Calculated properties

| Crystal | Space group | Case | Functional | Calculated Eg [eV] |
|---|---|---|---|---|
| KRb5Ag2Br4 | No. 12 | [100] axis strained uniaxially by -1.5% | HSE06 | 2.29 |